DFT results

Within rev-vdW-DF2//r2SCAN+rVV10, the reaction O-H* + Ru(EtCp)(dmpd) → O-Ru(EtCp)* + Hdmpd (Ru(EtCp)(dmpd) = (2,4-dimethylpentadienyl)(ethylcyclopentadienyl)ruthenium) at a full inhibitor layer of bis(dimethylamino)dimethylsilane (bound by SiMe2(NMe2)2 + H* → SiC4H12N* + C2H7N; 2.1 per nm²) on amorphous SiO2 with 4.1 OH per nm² (1.45 nm² cell) (remark: not checked against measurements; one patch of a glass that a learned potential made; the slab has a lower form) is found to have an E_TS relative to the separated reactants of 0.56 eV, an activation barrier from the adsorbed state of 1.33 eV, an increase in TS energy caused by the inhibitor, relative to the uninhibited surface, each at its best site of 1.07 eV, a ΔE, separated reactants → adsorbed products of 0.41 eV and an overall energy change of reaction from isolated reactants to isolated products of 1.80 eV.

AlBr2Cl* dissociation to AlBr2* + Cl* on the Al3Sc(111) surface exposing both Al and Sc was studied in rev-vdW-DF2, where its length of the breaking Al-Cl bond in the transition state equals 2.88 Å, its absolute value of the transition-state imaginary frequency, frozen slab equals 36 cm⁻¹, its q_ads(TS), net Bader charge equals -1.25 e and its ZPVE correction to the forward barrier height equals -0.01 eV.

Within DD-PBE0 on HSE06 geometries, the Si–B complex (Si_{i}–B_{Si}) in silicon (charge 0, spin 1/2, about Cs symmetry, nucleus: B with 4 Si at 1.98 to 2.14 Å, part of the defect and with the most spin) (remark: this charge is never the stable one) is found to have a ¹¹B isotropic HFCC of 29.6 MHz, an A_dip(¹¹B) (A∥ = A_iso + 2A_dip) of 19.2 MHz, a nuclear quadrupole coupling constant of ¹¹B of -1.23 MHz and a ∫(ρ↑ − ρ↓) dV over the atom's Voronoi cell of 0.321 electrons.

Within rev-vdW-DF2, the reaction Pt(MeCp)(CH3)3* → Pt(CH3)3* + (MeCp)* on Si-terminated PtSi(011) (axes b < a < c) (remark: further bonds break past the saddle) is found to have a length of the breaking Pt-C bond in the transition state of 2.83 Å, an absolute value of the transition-state imaginary frequency, frozen slab of 52 cm⁻¹, a q_ads(TS), net Bader charge of -1.05 e and a ZPVE correction to the forward barrier height of -0.14 eV.

polar orthorhombic (Pca21) HfO2 with Mn on 9.38% of the cation sites and compensating vacancies on 4.69% of the O sites (stress-free, one quasi-random Hf29Mn3O61 cell) was studied in DFT (PBEsol) (remark: not checked against measurements; the polar phase is strongly distorted), where its unit-cell parameter a equals 5.174 Å, its unit-cell edge b equals 5.037 Å and its unit-cell parameter c equals 5.063 Å.

bcc Mo(211) slab with one Cl adsorbate atom per surface supercell (146 Å² surface cell) was studied in r2SCAN meta-GGA, where its mean Mo-Cl nearest-neighbour distance for bonds between added atoms and the substrate equals 2.47 Å.

Within PBE0-D3(BJ), the gas-phase reaction Rh(acac)(cod) → Rh(acac) + cod (acac: acetylacetonate, cod: 1,5-cyclooctadiene) (remark: not checked against measurements; a ground state's spin is unsure) is found to have a Δ_rH(298 K) of 370.4 kJ/mol and a ΔS at 298 K and 1 bar of 214 J/(mol K).

Within HSE06 on r2SCAN geometries, an In atom (bonded to 6 O at 2.08 to 2.40 Å) in amorphous InGaZnO4 (cooled at 270 K/ps) (defect-free, quenched sample 6) (remark: such values missed their lab check, which had only other elements; a learned potential made the glass; the sign means little, as η is near 1) is found to have a ¹¹⁵In C_Q of 196 MHz.

gaseous Pt(CO)4 (name: tetracarbonylplatinum) was studied in binary-encounter-Bethe (BEB) theory on Hartree-Fock orbitals with an ωB97M-V threshold (remark: not checked against measurements; Hartree-Fock's electronic state may differ from DFT's), where its electron-impact ionisation rate coefficient for Maxwellian electrons at kT = 2 eV equals 4.7e-16 m³/s, its electron-impact ionisation rate coefficient for Maxwellian electrons at kT = 3 eV equals 3.1e-15 m³/s, its electron-impact ionisation rate coefficient for Maxwellian electrons at kT = 5 eV equals 1.8e-14 m³/s and its electron-impact ionisation rate coefficient for Maxwellian electrons at kT = 10 eV equals 9.4e-14 m³/s.

Within BEEF-vdW on rev-vdW-DF2 geometries, an ordered monolayer of the phosphonic acid C8H19O3P (R-PO(OH)2 → RPO3* + H2, R = octyl) on clean Ru(0001) (remark: not checked against measurements; a small difference, which magnifies errors) is found to have an energy change per molecule added on taking the packing density from 3.17 to 3.97 per nm² (negative if energy is released) of -2.3 eV and an energy change per molecule added on taking the packing density from 3.97 to 4.54 per nm² (negative if energy is released) of -0.6 eV.

The 15 O atoms (those within 4 Å of the defect) at an O vacancy holding one H (charge -1; as H on metal; the missing O was bonded to 3 In and 1 Ga; nearest metals Ga at 1.6 Å, In at 2.2 Å, In at 2.4 Å, In at 2.5 Å and Ga at 3.4 Å) in amorphous In-Ga-Zn-O (In:Ga:Zn = 2:1:2) was studied in r2SCAN meta-GGA (remark: not checked against measurements; a learned potential made the glass; the structure isn't a minimum in HSE06; it may ionize in a larger cell; metals trap two of the electrons, and in HSE06 such forms are almost never as stable as charge +1; without the cell's charged background, about 0.2 eV higher per unit of positive charge), where its mean O 1s binding energy shift in the initial-state approximation, relative to the same atoms without the defect equals -0.07 eV.

an unsupported slab model of β-Ga2O3(010) built from 10 cation layers of the C2/m crystal (indexed on a 12.2 × 3.0 × 5.8 Å cell, with 2 H2O taken up on each face per 69 Å² cell) was studied in LDA on r2SCAN+rVV10 geometries (remark: not checked against measurements; sensitive to the arrangement of H), where its unsigned vacuum potential jump ΔV_vac between opposite faces equals 0.00 eV.